First-principles data

RhBr3 (rhodium bromide) (C2/m), P = 4 GPa | HSE06+D3 | distance from rhodium to the furthest atom in its first coordination sphere 2.453 Å | volume change -13.19 %
MgY2Rh2 (Immm), P = 1.5 GPa | r2SCAN | distance from rhodium to the furthest atom in its first coordination sphere 3.202 Å | volume change -1.490 %
ScZnRhO4 (Imma), +0.75% isotropic strain within the (100) plane | r2SCAN | distance from rhodium to the furthest atom in its first coordination sphere 2.075 Å | strain component in the direction normal to (100) -0.688 %
RuRhPtAl3 (Amm2), +1.5% biaxial strain in the (001) plane | r2SCAN | distance from rhodium to the furthest atom in its first coordination sphere 3.131 Å | strain component in the direction normal to (001) -1.201 %
Rh2Ni2Mg3In (Fmmm), +3% biaxial strain in the (100) plane | r2SCAN | distance from rhodium to the furthest atom in its first coordination sphere 2.711 Å | strain component in the direction normal to (100) -2.639 %
TiRh2 (Cmmm), +0.5% isotropic strain within the (001) plane | r2SCAN | distance from rhodium to the furthest atom in its first coordination sphere 2.845 Å | strain component in the direction normal to (001) -0.517 %